Simulation summary

1. Al1 Cd2 Zr1 [Fm3̄m, No. 225]: DFT (PBEsol) (remark: doubtful: the cell is unstable against strain in DFT) elastic tensor component C11 52.10 GPa, elastic tensor component C12 105.7 GPa, elastic tensor component C44 23.67 GPa
2. NaAg2 [Fd-3m]: DFT-LDA (remark: without LO-TO splitting) highest phonon wavenumber at q = 0 (without LO–TO splitting) 240 cm⁻¹
3. L12 LuAl₃: revPBE (remark: doubtful) Fermi-surface average of vF 7.950 10⁵ m/s
4. CsCl-type ruthenium monosilicide: DFT (PBEsol) average volume per atom 12 Å^3/atom
5. tantalum diantimonide [C2/m, No. 12]: DFT (PBEsol) bulk modulus K 114 GPa [measured: bulk modulus 131.2 GPa (monoclinic, third-order Birch-Murnaghan fit, high-pressure synchrotron XRD)]
6. Sr2NH [R-3m]: DFT (PBE) calculated energy band gap 1.8 eV
7. GaBNAs [P-6m2]: r2SCAN+rVV10 (remark: doubtful: the gap is so narrow that the bands may be inverted) electron effective mass 0.10 m0
8. cubic K3Bi [Fm-3m], at 1.5 GPa: GLLB-SC hole effective mass (harmonic mean over directions) 0.663 m0
9. Nb2AlC MAX phase [P63/mmc]: DFT (PBEsol) lattice constant a 3.091 Å, cell length c 13.85 Å, ρ_calc 6.516 g/cm³, mean nearest-neighbour distance 2.341 Å, shortest C nearest-neighbour distance 2.169 Å, distance from carbon to the furthest atom in its first coordination sphere 2.169 Å [measured: a = 3.1, c = 13.8 Å (MAX phase), density 6.34 g/cm³ (polycrystal)]
10. Al2 B1 Ga1 N4 [I4̄2m, No. 121]: DFT (PBEsol) lattice constant a 4.243 Å, cell length c 8.319 Å, ρ_calc 4.224 g/cm³, mean nearest-neighbour distance 1.722 Å
11. LuAuSn [P63mc]: DFT (PBE) electronic DOS in a window of about ±0.2 eV centered on the Fermi energy 0.147 states/eV per atom
12. Al1 Cu1 Ir2 [P4/mmm, No. 123]: PET-OMAD-S (machine-learned potential) bulk modulus K 232 GPa